Calculated properties

formula, space group, case, functional, remark, result
ordered Hf0.5Zr0.5O2, Pc, "F_O-Ta_Hf, polar orthorhombic phase, Hf and Zr in alternate (001) planes, charge -1, spin 1/2, on the O site with 2 Hf and 2 Zr at a mean 2.19 Å, about C1 symmetry, nucleus: Ta with 6 O at 1.99 to 2.42 Å and 1 Zr at 2.91 Å, part of the defect and with the most spin", HSE06, "transition-metal guests' couplings missed their lab check; this charge is never the stable one; much of the isotropic part may be the PAW potential's error; the PAW potential made test molecules' isotropic parts too large; the orbital term is left out, and may be large; the isotropic part lacks core polarization; in a test radical the isotropic part was over 25% off the all-electron value", ¹⁸¹Ta principal hyperfine constant of smallest magnitude -62.5 MHz; tantalum-181 hyperfine A-tensor principal value of intermediate magnitude -174 MHz; ¹⁸¹Ta hyperfine tensor principal value of largest magnitude -229 MHz
quartz (O2Si), P3_221, "Ga_Si-H_i, minimum-energy configuration at every charge state", DD-r²SCAN, the pair may not be bound; not checked against measurements, "charge-state -2 relaxation volume, Fermi level pinned to the valence band edge 21.9 Å3; ΔV_rel (q = -2, EF = EC) -19.4 Å3; strain derivative of the defect formation energy, dE_f/dε, for biaxial tension in the (001) plane, q = -2, EF at the VBM -111 meV/%; strain derivative of the defect formation energy for uniaxial stress along [100] (tensile strain positive), charge state -2, EF at the VBM, minimum over defect orientations -62 meV/%; strain coefficient of the formation energy (tension positive) for uniaxial loading along [100] with free lateral relaxation, most positive over orientations, charge -2, Fermi level at EV -40 meV/%"
"thermal ALD of CuAl2 on Al/Cu-terminated θ-CuAl2(101) from [CuCl]3, then Al(CH3CH(CH2)CH3)3", -, "doses: 10 Pa for 2 s then 100 Pa for 10 s, with 5 s purges", a mean-field microkinetic model on optB88-vdW//rev-vdW-DF2 (worse than guessing on published processes), "this model missed its lab check; growth may be false or begin too cold, as the functionals may put it too far downhill; growth from the precursor alone may be false; saturation is unsure, as dense layers rebuild the surface; unlimited, CVD-like growth from an endless supply of gas, off the film's composition; the amount may depend on the film's assumed reach; the co-reactant alone keeps depositing its own metal", net Al growth per cycle at 200 °C 1400 atoms/nm²; net Cu growth per cycle at 200 °C 91 atoms/nm²; net Al growth per cycle at 300 °C 120000 atoms/nm²; net Cu growth per cycle at 300 °C 93 atoms/nm²; net Al growth per cycle at 400 °C 2.4e+06 atoms/nm²; net Cu growth per cycle at 400 °C 93 atoms/nm²
splitting of the germanium–oxygen bond in GeH3-OH by an F⁻ ion in water, -, "with 3 extra explicit water molecules and 1 M etchant, via an associative route", PBE0-D3(BJ)/SMD//B3LYP-D4, this method missed its lab check, free energy of the product complex with respect to the isolated reactants at 25 °C 85.0 kJ mol⁻¹
gas-phase protolytic ligand exchange between TaBr5 and (CH3)3CNH2 forming Ta((CH3)3CNH)Br4 and HBr, -, -, transition-state theory with Eckart tunneling on ωB97M-V//ωB97X-D3(BJ), this method missed its lab check on rates, log10(k∞/k_coll) at 100 °C -10.5; log10(k∞/k_coll) at 200 °C -9.6; log10(k∞/k_coll) at 300 °C -9.0; log10(k∞/k_coll) at 400 °C -8.5
HCOO adsorbed on the Mo(321) surface precovered with 3.6 × 10^14 N(CH3)2/cm², -, surface cell area 1.11 nm², optB88-vdW//rev-vdW-DF2, the same calculation in rev-vdW-DF2 missed its lab check on clean surfaces, "formation energy referenced to gas-phase H2O, CH4 and H2 -0.23 eV; E_ads − E_ads(clean surface), positive if weaker 0.36 eV"
SiO2 on Si3N4, -, added O atom (bonded to 2 Si at 1.60 to 1.63 Å with an angle of 122°; 2.9 Å into the amorphous Si3N4 from the interface) at interstitial O (charge +1; spin moment 1 μB; 2.9 Å into the amorphous Si3N4 from the interface) in a stack, HSE06 ΔSCF, atoms' shifts narrowly missed their lab check; one small model of the interface; the mean of any spin-split line; atoms move off their sites; includes this model's interface dipole, "O 1s core-electron binding energy shift (ΔCEBE), zeroed at the interior average of the amorphous SiO2 film without the defect 0.08 eV"
h-BN, -, "Be_B-V_N, experimental lattice constants, q = 0", r²SCAN, "such values missed their lab check, which had only other elements", "B 1s core-electron binding energy shift ΔCEBE referenced to defect-free bulk (initial-state model, mean of 2 atoms at a distance of 1.8 Å from the defect centre) 1.21 eV; B 1s core-electron binding energy shift ΔCEBE referenced to defect-free bulk (initial-state model, mean of 2 atoms at a distance of 2.6 Å from the defect centre) -0.47 eV; B 1s core-electron binding energy shift ΔCEBE referenced to defect-free bulk (initial-state model, mean of 2 atoms at a distance of 3.2 Å from the defect centre) -0.49 eV; initial-state ΔBE(B 1s) vs. defect-free crystal (single atom at r = 3.6 Å from defect center) 0.23 eV"